First-principles data

HSE06+D3 run on C6H6BFO2 [P2_1/c], -1% biaxial strain in the (010) plane finished: d_max from F to its first coordination shell = 1.356 Å, relative change in the (010) interplanar spacing = 0.383 %
DFT (r2SCAN) run on La4Al2O [I4/mmm] finished: compression modulus = 54 GPa
DFT-PBEsol run on Ag5Pd5Sn2 [Pmm2], Pmm2 order with 58% unlike pairs finished: calculated band gap = 0.00 eV
r²SCAN+rVV10 run on Y3CoC4 [C2/m] finished: V/N = 14.3 Å³ per atom
hybrid DFT (HSE06) run on LiGe2P3 [Imm2] finished: min. optical phonon freq. at Γ (imag. as negative) = 93.52 1/cm
DFT (r2SCAN) run on Y2ZnIn [Imm2] finished: density of electronic states g(E) within roughly 0.2 eV on either side of the Fermi level = 0.705 states/eV per atom, mean carrier speed at the Fermi energy = 3.212 10⁵ m/s, E − E(P4/mmm) = 102.4 meV/atom
LAK run on Pt2IrNiSi4 [Pm] finished: density of electronic states g(E) within roughly 0.2 eV on either side of the Fermi level = 0.230 states/eV per atom
DFT-PBEsol run on Ba3Bi2As4 [C2/c] finished: mean first-shell distance ⟨R⟩ for the As site = 2.804 Å
PET-MAD-S 1.6 (machine-learned potential) run on Cd3ZnS2Te2 [R3m], +0.5% biaxial strain in the (0001) plane finished: V/N = 28.6 Å³ per atom
DFT (LDA) run on HfNbS3Te [P3m1] (remark: doubtful: it includes the strain energy of another functional's geometry) finished: formation energy per atom = -1.16 eV atom⁻¹
rVV10 run on Ni2CuS6 [C2/m] finished: compression modulus = 87 GPa
DFT-PBEsol run on Pd4Zn3Al [I4/mmm] finished: V/N = 13.8 Å³ per atom
DD-r²SCANH run on C6H2Br2N2O [P212121], at 1 GPa finished: calculated band gap = 3.94 eV
PET-OMAD-S+D3(BJ) (machine-learned potential) run on Al4SnSiTe2 [I-4], +2% biaxial strain in the (001) plane finished: V/N = 27.6 Å³ per atom
PBEsol+SOC run on WPt5 [P4/mmm], at 16 GPa finished: density of electronic states g(E) within roughly 0.2 eV on either side of the Fermi level = 1.035 states/eV per atom
GAM run on CaCuF6 [R-3] finished: magnetic moment per atom = 0.12 μB/atom